r2SCAN predicts that the (110) surface of AgInCr$_4$Se$_8$ in #216 (top layer half a plane of Se, then Cr) has a work function of 4.62 eV. r2SCAN+rVV10 with HSE06 band edges predicts that H at an interstitial site (H$_\text{i}$) in diyttrium tritelluride in #166 (defect formation energy minimized over growth conditions) has a formation energy with Fermi level in mid gap of 1.58 eV. r2SCAN gives Hf$_2$V$_4$Fe$_3$C$_3$ in #15 a nearest neighbours (V–C) of 1.99 Å, a nearest neighbours (Hf–C) of 2.30 Å and a nearest neighbours (Fe–Fe) of 2.56 Å. r2SCAN with HSE06 band edges predicts that Y on Sr's site in SrTeO4 in Pbcn (in the growth that favours it most) has a formation energy with Fermi level at valence band top (charge +1) of -2.04 eV and a formation energy with Fermi level at valence band top (charge -1) of 5.13 eV. r2SCAN+rVV10 predicts that the (010) surface of AgZnGaTe3 in Cm (ending in AgZnGaTe3 over AgZnGaTe3) has a tensile surface stress averaged over directions of 0.5 N/m. r2SCAN with HSE06 band edges predicts that Si substituting for Sb (Si$_\text{Sb}$) in hexagonal perovskite Ba$_3$MgSb$_2$O$_9$ (remark: further charges may be stable) has a transition level above valence band (0/-1) of 1.88 eV and a transition level below conduction band (0/-1) of 2.94 eV. HSE06 predicts that Al on Si's site in Ba13Sn8Si6As22 in I-42m (site 8i at 0.08 0.08 0.6) has a transition level above valence band (0/-1) of 0.03 eV and a transition level below conduction band (0/-1) of 1.15 eV. r2SCAN with HSE06 band edges predicts that O substituting for As (O$_\text{As}$) in CaZn$_2$As$_2$ in #164 has a zero phonon line (hole capture at charge 0) of 0.69 eV, a relaxation energy (hole capture at charge 0) of 0.60 eV, a mean phonon energy (hole capture at charge 0) of 16 meV, a lower bound on the Huang Rhys factor (hole capture at charge 0) of 38.1 and a classical barrier to nonradiative capture (hole capture at charge 0) of 0.00 eV. PBE0 gives Sc substituting for Hf complexed with Sn substituting for Hf (Sc$_\text{Hf}$–Sn$_\text{Hf}$) in monoclinic hafnium dioxide in #14 (remark: the host may rearrange around Sc_Hf(+1)) a binding energy (positive if they attract) (Sc_Hf(+1) + Sn_Hf(+1) → Sc_Hf–Sn_Hf(+2)) of -0.02 eV. r2SCAN with HSE06 band edges predicts that antisite zinc on the silver sublattice in kesterite Ag2ZnGeS4 in #82 (Wyckoff position 2a (0, 0, 0)) (remark: further charges may be stable) has a unpaired electrons (charge +1) of 0.00 and a unpaired electrons (charge 0) of 1. r2SCAN+rVV10 predicts that the (010) surface of Ag$_2$GeTeS$_2$ in #44 (top layer Ag, then S, from the bulk band edges) has an ionization potential of 5.23 eV. r2SCAN predicts that the (10-11) surface of Nb2InC MAX phase in P63/mmc (ending in In over Nb and C) has a work function of 4.08 eV.